{"compound": "Al3O4", "space_group": "Imma", "method": "RPBE", "remark": "doubtful: it includes the strain energy of another functional's geometry", "energy of formation [eV/atom]": -2.38}
{"compound": "Eu4YGa15", "space_group": "R-3m", "method": "PBE+U", "energy of formation [eV/atom]": -0.37}
{"compound": "HfZrTa2O8", "space_group": "P-4m2", "method": "GGA-PBE", "energy of formation [eV/atom]": -2.87}
{"compound": "BaSrSnPbO6", "space_group": "Pmm2", "method": "r²SCAN", "remark": "doubtful", "energy of formation [eV/atom]": -2.15}